Calculated properties

| Compound | Space group | Method | Remark | Enthalpy of formation at 298 K from solid Ni and F₂ gas at 1 bar (harmonic approximation) [eV atom⁻¹] |
|---|---|---|---|---|
| NiF₃ | R3̄ | r2SCAN+rVV10//rev-vdW-DF2 | not checked against measurements; open d shells are described poorly without a U | -1.978 |